{"compound": "gaseous IrO2Cl", "system": "name: chlorodioxoiridium", "method": "ωB97M-V//ωB97X-D3(BJ)", "remark": "not checked against measurements; unsure, as CCSD(T) disagrees", "E(neutral) − E(anion) with both at the neutral equilibrium geometry [eV]": 2.36}
{"compound": "gaseous SnCl2I", "system": "name: dichloroiodotin", "method": "PBE0-D3(BJ)//ωB97X-D3(BJ)", "remark": "not checked against measurements; probably a little low, as the bonds to iodine come out too short", "E(neutral) − E(anion) with both at the neutral equilibrium geometry [eV]": 3.18, "vertical photodetachment energy of the anion [eV]": 4.20}
{"compound": "gaseous FeH(CO)4", "system": "name: tetracarbonylhydridoiron", "method": "PBE0-D3(BJ)//ωB97X-D3(BJ)", "remark": "not checked against measurements; the double hybrid and the other functionals disagree", "E(neutral) − E(anion) with both at the neutral equilibrium geometry [eV]": 1.71, "electron affinity (adiabatic) [eV]": 2.47, "vertical photodetachment energy of the anion [eV]": 3.14}
{"compound": "gaseous IrF3(OH)", "system": "name: trifluoro(hydroxo)iridium", "method": "r2SCAN-D4//ωB97X-D3(BJ)", "remark": "not checked against measurements", "E(neutral) − E(anion) with both at the neutral equilibrium geometry [eV]": 3.04, "electron affinity (adiabatic) [eV]": 3.39, "vertical photodetachment energy of the anion [eV]": 3.69}
{"compound": "gaseous GaMeI", "system": "name: iodo(methyl)gallium", "method": "CCSD(T)//ωB97X-D3(BJ)", "remark": "not checked against measurements; probably a little low, as the bonds to iodine come out too short", "E(neutral) − E(anion) with both at the neutral equilibrium geometry [eV]": 1.54, "vertical photodetachment energy of the anion [eV]": 2.52}
{"compound": "gaseous TiCl3I", "system": "name: trichloroiodotitanium", "method": "PBE0-D3(BJ)//ωB97X-D3(BJ)", "remark": "not checked against measurements; probably a little low, as the bonds to iodine come out too short", "E(neutral) − E(anion) with both at the neutral equilibrium geometry [eV]": 2.44, "vertical photodetachment energy of the anion [eV]": 3.27}
{"compound": "gaseous MoCl3I", "system": "name: trichloroiodomolybdenum", "method": "r2SCAN-D4//ωB97X-D3(BJ)", "remark": "not checked against measurements; probably a little low, as the bonds to iodine come out too short", "E(neutral) − E(anion) with both at the neutral equilibrium geometry [eV]": 1.85, "vertical photodetachment energy of the anion [eV]": 3.14}
{"compound": "gaseous SiI2", "system": "name: diiodosilylene", "method": "r2SCAN-D4//ωB97X-D3(BJ)", "remark": "not checked against measurements", "E(neutral) − E(anion) with both at the neutral equilibrium geometry [eV]": 1.61, "electron affinity (adiabatic) [eV]": 1.90, "vertical photodetachment energy of the anion [eV]": 1.94}
{"compound": "gaseous MoO(NMe2)", "system": "name: (dimethylamido)oxomolybdenum", "method": "B2GP-PLYP-D3(BJ)//ωB97X-D3(BJ)", "remark": "not checked against measurements; spin-contaminated", "E(neutral) − E(anion) with both at the neutral equilibrium geometry [eV]": 0.62, "electron affinity (adiabatic) [eV]": 0.72, "vertical photodetachment energy of the anion [eV]": 0.72}
{"compound": "gaseous GeN", "system": "name: germanium mononitride", "method": "ωB97M-V//ωB97X-D3(BJ)", "remark": "not checked against measurements; unsure, as CCSD(T) disagrees", "E(neutral) − E(anion) with both at the neutral equilibrium geometry [eV]": 2.52, "electron affinity (adiabatic) [eV]": 2.61, "vertical photodetachment energy of the anion [eV]": 2.69}
{"compound": "gaseous GeI2", "system": "name: diiodogermylene", "method": "CCSD(T)//ωB97X-D3(BJ)", "remark": "not checked against measurements; probably a little low, as the bonds to iodine come out too short", "E(neutral) − E(anion) with both at the neutral equilibrium geometry [eV]": 1.62, "vertical photodetachment energy of the anion [eV]": 1.94}
{"compound": "gaseous TiCl2(OEt)", "system": "name: dichloro(ethoxo)titanium", "method": "ωB97M-V//ωB97X-D3(BJ)", "remark": "not checked against measurements; spin-contaminated", "E(neutral) − E(anion) with both at the neutral equilibrium geometry [eV]": 0.91}
{"compound": "gaseous SiFI", "system": "name: fluoroiodosilylene", "method": "r2SCAN-D4//ωB97X-D3(BJ)", "remark": "not checked against measurements", "E(neutral) − E(anion) with both at the neutral equilibrium geometry [eV]": 1.06, "electron affinity (adiabatic) [eV]": 1.32, "vertical photodetachment energy of the anion [eV]": 1.45}
{"compound": "gaseous Fe(CO)3(NCMe)", "system": "name: (acetonitrile)tricarbonyliron", "method": "ωB97M-V//ωB97X-D3(BJ)", "remark": "not checked against measurements; spin-contaminated", "E(neutral) − E(anion) with both at the neutral equilibrium geometry [eV]": 0.17}
{"compound": "gaseous CoOF2", "system": "name: difluorooxocobalt", "method": "B2GP-PLYP-D3(BJ)//ωB97X-D3(BJ)", "remark": "not checked against measurements", "E(neutral) − E(anion) with both at the neutral equilibrium geometry [eV]": 2.64, "electron affinity (adiabatic) [eV]": 3.59, "vertical photodetachment energy of the anion [eV]": 5.24}
{"compound": "gaseous SiBr4", "system": "name: silicon tetrabromide", "method": "B2GP-PLYP-D3(BJ)//ωB97X-D3(BJ)", "remark": "not checked against measurements", "E(neutral) − E(anion) with both at the neutral equilibrium geometry [eV]": 0.07, "electron affinity (adiabatic) [eV]": 1.16, "vertical photodetachment energy of the anion [eV]": 2.83}
{"compound": "gaseous TaH2", "system": "name: tantalum dihydride", "method": "B2GP-PLYP-D3(BJ)//ωB97X-D3(BJ)", "remark": "not checked against measurements; a ground state's spin is unsure; spin-contaminated; not a one-electron transition, so may not be a spectrum's first strong band", "E(neutral) − E(anion) with both at the neutral equilibrium geometry [eV]": 0.74, "vertical photodetachment energy of the anion [eV]": 0.84}
{"compound": "gaseous ZnClI", "system": "name: chloroiodozinc", "method": "B2GP-PLYP-D3(BJ)//ωB97X-D3(BJ)", "remark": "not checked against measurements; probably a little low, as the bonds to iodine come out too short", "E(neutral) − E(anion) with both at the neutral equilibrium geometry [eV]": 0.32, "vertical photodetachment energy of the anion [eV]": 2.30}
{"compound": "gaseous CrO2I2", "system": "name: diiododioxochromium", "method": "PBE0-D3(BJ)//ωB97X-D3(BJ)", "remark": "not checked against measurements; the double hybrid and the other functionals disagree; probably a little low, as the bonds to iodine come out too short", "E(neutral) − E(anion) with both at the neutral equilibrium geometry [eV]": 3.57, "vertical photodetachment energy of the anion [eV]": 4.22}
{"compound": "gaseous Mo(MeCp)(CO)", "system": "name: carbonyl(methylcyclopentadienyl)molybdenum", "method": "B2GP-PLYP-D3(BJ)//ωB97X-D3(BJ)", "remark": "not checked against measurements; a ground state's spin is unsure; spin-contaminated", "E(neutral) − E(anion) with both at the neutral equilibrium geometry [eV]": 0.63}
{"compound": "gaseous NbI", "system": "name: niobium monoiodide", "method": "B2GP-PLYP-D3(BJ)//ωB97X-D3(BJ)", "remark": "not checked against measurements; probably a little low, as the bonds to iodine come out too short", "E(neutral) − E(anion) with both at the neutral equilibrium geometry [eV]": 1.03}
{"compound": "gaseous LaF", "system": "name: lanthanum monofluoride", "method": "CCSD(T)//ωB97X-D3(BJ)", "remark": "not checked against measurements", "E(neutral) − E(anion) with both at the neutral equilibrium geometry [eV]": 0.82, "electron affinity (adiabatic) [eV]": 0.81, "vertical photodetachment energy of the anion [eV]": 0.92}
{"compound": "gaseous RuO2F", "system": "name: fluorodioxoruthenium", "method": "r2SCAN-D4//ωB97X-D3(BJ)", "remark": "not checked against measurements", "E(neutral) − E(anion) with both at the neutral equilibrium geometry [eV]": 2.45, "electron affinity (adiabatic) [eV]": 2.76, "vertical photodetachment energy of the anion [eV]": 2.88}
{"compound": "gaseous PtS", "system": "name: platinum monosulfide", "method": "B2GP-PLYP-D3(BJ)//ωB97X-D3(BJ)", "remark": "not checked against measurements; includes a large, rough spin-orbit shift", "E(neutral) − E(anion) with both at the neutral equilibrium geometry [eV]": 2.09, "electron affinity (adiabatic) [eV]": 2.12, "vertical photodetachment energy of the anion [eV]": 2.17}
{"compound": "gaseous BiI3", "system": "name: bismuth triiodide", "method": "B2GP-PLYP-D3(BJ)//ωB97X-D3(BJ)", "remark": "not checked against measurements; probably a little low, as the bonds to iodine come out too short", "E(neutral) − E(anion) with both at the neutral equilibrium geometry [eV]": 1.64, "vertical photodetachment energy of the anion [eV]": 3.51}
{"compound": "gaseous SiCl2I2", "system": "name: dichlorodiiodosilane", "method": "ωB97M-V//ωB97X-D3(BJ)", "remark": "not checked against measurements", "E(neutral) − E(anion) with both at the neutral equilibrium geometry [eV]": 0.22, "electron affinity (adiabatic) [eV]": 1.53, "vertical photodetachment energy of the anion [eV]": 2.76}
{"compound": "gaseous Ti(NEtMe)2", "system": "name: bis(ethylmethylamido)titanium", "method": "ωB97M-V//ωB97X-D3(BJ)", "remark": "not checked against measurements; spin-contaminated", "E(neutral) − E(anion) with both at the neutral equilibrium geometry [eV]": 0.24, "electron affinity (adiabatic) [eV]": 0.37, "vertical photodetachment energy of the anion [eV]": 0.38}
{"compound": "gaseous TiCl3(NH3)", "system": "name: amminetrichlorotitanium", "method": "CCSD(T)//ωB97X-D3(BJ)", "remark": "not checked against measurements", "E(neutral) − E(anion) with both at the neutral equilibrium geometry [eV]": 0.78, "electron affinity (adiabatic) [eV]": 1.32, "vertical photodetachment energy of the anion [eV]": 1.92}
{"compound": "gaseous Hf(EtCp)(NMe2)", "system": "name: (dimethylamido)(ethylcyclopentadienyl)hafnium", "method": "B2GP-PLYP-D3(BJ)//ωB97X-D3(BJ)", "remark": "not checked against measurements; spin-contaminated", "E(neutral) − E(anion) with both at the neutral equilibrium geometry [eV]": 0.20, "electron affinity (adiabatic) [eV]": 0.33, "vertical photodetachment energy of the anion [eV]": 0.36}
{"compound": "gaseous MoEtCl", "system": "name: chloro(ethyl)molybdenum", "method": "B2GP-PLYP-D3(BJ)//ωB97X-D3(BJ)", "remark": "not checked against measurements; spin-contaminated", "E(neutral) − E(anion) with both at the neutral equilibrium geometry [eV]": 0.49}
{"compound": "gaseous GeBr2I2", "system": "name: dibromodiiodogermane", "method": "CCSD(T)//ωB97X-D3(BJ)", "remark": "not checked against measurements; probably a little low, as the bonds to iodine come out too short", "E(neutral) − E(anion) with both at the neutral equilibrium geometry [eV]": 1.48, "vertical photodetachment energy of the anion [eV]": 3.12}
{"compound": "gaseous RuI(CO)2", "system": "name: dicarbonyliodoruthenium", "method": "B2GP-PLYP-D3(BJ)//ωB97X-D3(BJ)", "remark": "not checked against measurements; probably a little low, as the bonds to iodine come out too short", "E(neutral) − E(anion) with both at the neutral equilibrium geometry [eV]": 2.89, "vertical photodetachment energy of the anion [eV]": 3.25}